We ran r2SCAN + spin-orbit coupling on holes in Nb4SrO11 (#182) and found that its highest power factor over relaxation time (300 K) is 14 ×10¹⁰ W/(m K² s), its highest power factor over relaxation time (600 K) is 25 ×10¹⁰ W/(m K² s) and its highest power factor over relaxation time (900 K) is 26 ×10¹⁰ W/(m K² s).

We ran PBEsol on HSE06 bands on electrons in BaZn(CO3)F2 (P63/m) and found that its conductivity mass at 300 K (a) is 0.52 m_e and its conductivity mass at 300 K (c) is 0.58 m_e.